crystal	case	functional	remark	base-10 logarithm of the uptake rate on Mo(110) relative to SiOCH at 250 °C	base-10 logarithm of the uptake rate on Mo(110) relative to SiOCH at 400 °C	base-10 logarithm of the uptake rate on Mo(110) relative to SiOCH at 550 °C
clean Mo(110) vs. SiOCH modelled as methylated a-SiO2 with 2.8 Si-CH3/nm² and 1.4 OH/nm²	initial uptake of MoOF4 with no inhibitor, gas-phase precursor at a pressure of 10 Pa	transition-state theory on rev-vdW-DF2//r2SCAN+rVV10 (no better than guessing on published processes)	this method missed its lab check on sticking probabilities; first steps on ideal surfaces, not a film's selectivity; one patch of a glass that a learned potential made; the slab may have a lower form; this approach missed its lab check on selectivity; uptake on Mo(110) may be too high	5.4	5.2	5.0